KBiZn2Te4 (space group P-3m1, no. 164)
functional: HSE06
calculated Eg (direct): 2.02 eV
crystallographic density Dx: 5.56 g cm⁻³
energy relative to the most stable decomposition products: 54 meV per atom

BaSrDyNbO6 (space group F-43m, no. 216)
functional: HSE06
crystallographic density Dx: 6.48 g cm⁻³
energy relative to the most stable decomposition products: 38 meV per atom

Fe2SiS4 (space group Fd-3m, no. 227), no spin
functional: r2SCAN
calculated Eg (direct): 0.35 eV
experimental value: Fe2SiS4 (Pnma): band gap 1.54 eV (direct)

Li4SiS4 (space group P42/nmc, no. 137)
functional: r2SCAN
crystallographic density Dx: 1.76 g cm⁻³
energy relative to the most stable decomposition products: -36 meV per atom
cohesive energy of the solid: 3.88 eV per atom
experimental value: Li4SiS4 (orthorhombic, Pnma): density 1.864 g/cm³ (calculated from X-ray cell)

NaY(CO3)2 (space group R-3c, no. 167)
functional: r2SCAN
crystallographic density Dx: 3.20 g cm⁻³
energy relative to the most stable decomposition products: 25 meV per atom
cohesive energy of the solid: 6.01 eV per atom

Mn2(NH3)S2 (space group P21/m, no. 11)
functional: r2SCAN
heat of formation: -0.72 eV per atom

NiMn2Cl6 (space group P2/m, no. 10)
functional: r²SCAN+U
crystallographic density Dx: 3.15 g cm⁻³
energy relative to the most stable decomposition products: 21 meV per atom

Na6CuPd2O6 (space group Immm)
functional: r2SCAN
heat of formation: -1.23 eV per atom

CaCoO3 (space group P21/c, no. 14)
functional: r²SCAN+U
crystallographic density Dx: 4.56 g cm⁻³
energy relative to the most stable decomposition products: 82 meV per atom

FeCl3 (space group C2/c)
functional: r²SCAN+U+rVV10
largest atom-resolved magnetic moment: 3.89 Bohr magnetons
saturation magnetisation μ_0M_s: 0.00 T
energy gain of the FM state over the most stable alternative spin configuration: -11.7 meV per magnetic atom
experimental value: FeCl3 (rhombohedral): ordered moment 4.3 μB (for Fe, neutron diffraction)

Ca2LuI6 (space group P2/m, no. 10)
functional: r²SCAN+rVV10
magnetization M: 0.00 Bohr magnetons per atom

CuAl3Te5 (space group C2221, no. 20)
functional: r²SCAN+rVV10
calculated VBM–CBM gap: 1.07 eV

TiTaB3 (space group Cmcm, no. 63)
functional: PBE
magnetization M: 0.00 Bohr magnetons per atom

Hf2FeBe3 (space group P63/mmc, no. 194)
functional: r2SCAN
calculated VBM–CBM gap: 0.00 eV

PbCl2 (space group P-6, no. 174)
functional: r²SCAN+rVV10
crystallographic density Dx: 5.86 g cm⁻³
cohesive energy of the solid: 3.31 eV per atom
experimental value: PbCl2 (Pnma): cohesive energy 2.7 eV per atom; PbCl2 (cotunnite, Pnma): density 5.85 g/cm³

BiThTe2 (space group C2/m)
functional: r²SCAN+rVV10
crystallographic density Dx: 8.05 g cm⁻³
cohesive energy of the solid: 4.39 eV per atom
DOS at the Fermi level: 0.261 per eV per atom